Calculated properties

crystal & space group & theory & result \\
\hline
KTl$_2$InF$_6$ & P2$_1$/c, no. 14 & r2SCAN meta-GGA & mass density 6.00 g/cm³; formation energy with respect to competing phases -8 meV/atom; cohesive energy per atom 3.81 eV per atom \\
ScNi$_2$As & P6$_3$/mmc, no. 194 & r2SCAN meta-GGA & volume per atom 14.0 A^3/atom \\
RuPb$_2$H$_6$ & Fm-3m, no. 225 & r2SCAN meta-GGA & ΔE$_f$ 0.09 eV per atom \\
Mg2PCl & R-3m & r2SCAN+rVV10 & net spin moment 0.00 μB per atom \\
HeCoF3 & I4/mcm & r2SCAN+U & volume per atom 11.1 A^3/atom \\
LuYCl$_6$ & R3, no. 146 & r2SCAN0 & volume per atom 31.2 A^3/atom \\
NaAgS & P4/nmm, no. 129 & r2SCAN meta-GGA & net spin moment 0.00 μB per atom \\
La$_3$Cr$_4$O$_{12}$ & Pmmm, no. 47 & DFT (PBE) & modulus of rigidity 92 GPa; Young's modulus of elasticity 237 GPa \\
Hf$_6$NiSi$_3$ & Amm2, no. 38 & r2SCAN meta-GGA & ΔE$_f$ -0.70 eV per atom \\
CuBr$_2$ & C2/m, no. 12 & r2SCAN meta-GGA & bulk elastic modulus 13 GPa \\
NbMnB & P-62m, no. 189 & r2SCAN meta-GGA & net spin moment 0.00 μB per atom \\
CsVN2 & Fd-3m & DFT (PBE) & volume per atom 18.4 A^3/atom \\